Computed values

## AlSb (space group #8)
DFT-PBEsol results
heat of formation: 0.14 eV atom⁻¹
experiment: AlSb (zincblende, F-43m): formation enthalpy = -50.4 kJ/mol (298.15 K)

## brookite TiO2 (space group Pbca), +0.75% biaxial strain in the (001) plane
DFT-PBEsol results
m_h* (harmonic average over directions): 1.494 m0
strain energy: 0.997 meV/atom
mean biaxial stress (tension positive): 2.295 GPa
experiment: unstrained TiO2 (anatase, I41/amd): hole mass = 0.8 m_e